DFT results

* Lu₂ScAlO₆ (space group R3, No. 146), V_{Lu}⁰ center (site 1 of 2), relative to the pure elements, supercell of 40 atoms: GGA-PBEsol E_f 13.30 eV
* Ca₅NbN₄F₂ (space group Amm2, No. 38), V_{F}⁰ center, relative to the pure elements, supercell of 36 atoms: r²SCAN E_f 5.57 eV
* Ba₂SrHf₂O₇ (space group I4/mmm, No. 139), V_{Ba}⁰ center, relative to the pure elements, supercell of 24 atoms: r²SCAN E_f 9.10 eV
* CaZn₁₁ (space group I4₁/amd, No. 141), V_{Zn}⁰ center (site 3 of 3), Ca-rich limit, 24-atom supercell: GGA-PBEsol E_f 0.67 eV
* NbRhCo₂ (space group P4/mmm, No. 123), Nb_{Rh}⁰ center, relative to the pure elements, supercell of 32 atoms: GGA-PBEsol E_f 1.39 eV
* La₂Fe₂GeSi (space group P4mm, No. 99), V_{Ge}⁰ center, relative to the pure elements, supercell of 24 atoms: vdW-DF-C09 (remark: doubtful: it includes the strain energy of another functional's geometry) E_f 4.05 eV
* 4H-SiC (space group P6₃mc, No. 186), Agᵢ⁰ center, relative to the pure elements, supercell of 72 atoms: r2SCAN+rVV10 E_f 11.25 eV
* MgAu₂O₄ (space group C2/c, No. 15), Mg_{Au}⁰ center, relative to the pure elements, supercell of 28 atoms: GGA-PBEsol (remark: doubtful: it relaxed to a cell whose proportions differ from the given one's by over 8%) E_f -3.17 eV